{"compound": "RbRhIO6", "space_group": "P312", "method": "r2SCAN", "convex hull distance ΔE_hull [meV per atom]": 52, "cohesive energy (E_coh) [eV atom⁻¹]": 3.55, "crystallographic density Dx [g/cm^3]": 4.61, "heat of formation with spin-orbit effects included [eV atom⁻¹]": -0.821}
{"compound": "Ni9Ga2Sb", "space_group": "P4/mmm", "method": "r2SCAN", "density of electronic states at εF [per eV per atom]": 0.46}
{"compound": "HfZrCo2", "space_group": "P4/mmm", "method": "r2SCAN", "average volume per atom [Å³/atom]": 16.2}
{"compound": "CaCuPuS3", "space_group": "Cmcm", "method": "r2SCAN", "electron effective mass mn* (density of states) [m0]": 6.4, "Nc at 300 K [cm⁻³]": 4.1e+20, "separation between the lowest conduction band and the next one of the same spin [eV]": 0.00, "energy of the opposite-spin conduction band minimum above the CBM [eV]": 0.66, "effective mass of holes [m0]": 1.2, "m*_DOS,h [m0]": 1.6}
{"compound": "Ga2SnBi", "space_group": "P21/m", "method": "r²SCAN+rVV10", "EFG tensor eigenvalue Vzz for Sn [×10²¹ V/m²]": 4.66, "η of the EFG at Sn": 0.34, "EFG tensor eigenvalue Vzz for Bi [×10²¹ V/m²]": 20.9, "η of the EFG at Bi": 0.11, "magnitude of CQ(Bi) [MHz]": 214, "highest NQR transition frequency for Bi [MHz]": 35.6}
{"compound": "HoAl3C3", "space_group": "P63/mmc", "method": "HSE06", "remark": "4f levels left out", "calculated minimum direct energy gap [eV]": 1.67}
{"compound": "MgPt3Zn2", "space_group": "P4/mmm", "method": "r2SCAN", "volume-normalized absorption cross section of a small nanosphere in water (400–700 nm) [μm²/μm³]": 19, "volume-normalized absorption cross section of a small nanosphere in water (700–1350 nm) [μm²/μm³]": 5.7}
{"compound": "ThSiO4", "space_group": "P21/c", "method": "r2SCAN", "bandgap pressure coefficient αP [meV/GPa]": 35.1, "calculated band gap volume deformation potential [eV]": -5.73, "calculated hydrostatic deformation potential of the lowest direct gap (dE/d ln V) [eV]": -6.32, "modulus of hydrostatic compression [GPa]": 163}
{"compound": "PdIn", "space_group": "Cmcm", "method": "r2SCAN", "volume-normalized absorption cross section of a small nanosphere in water (400–700 nm) [μm²/μm³]": 30, "volume-normalized absorption cross section of a small nanosphere in water (700–1350 nm) [μm²/μm³]": 3.0}
{"compound": "La2C", "space_group": "R-3m", "method": "r²SCAN+rVV10", "n(La 5d) per atom summed over filled states": 2.1, "n(La 4f) per atom summed over filled states": 0.2, "mean energy of the filled lanthanum 4f states measured from the Fermi level [eV]": -1.74, "n(C 2p) per atom summed over filled states": 3.0, "mean energy of the filled carbon 2p states measured from the Fermi level [eV]": -1.97}
{"compound": "Mg2Sn3O8", "space_group": "C2/m", "method": "r2SCAN", "n(Sn 5s) per atom summed over filled states": 0.7, "band center ε_5s − E_VBM of occupied Sn states [eV]": -5.90, "n(Sn 5p) per atom summed over filled states": 0.9, "band center ε_5p − E_VBM of occupied Sn states [eV]": -3.34, "n(O 2p) per atom summed over filled states": 5.1, "band center ε_2p − E_VBM of occupied O states [eV]": -1.90}
{"compound": "Ba3CaBi2O9", "space_group": "Immm", "method": "HSE06", "calculated bandgap [eV]": 1.88}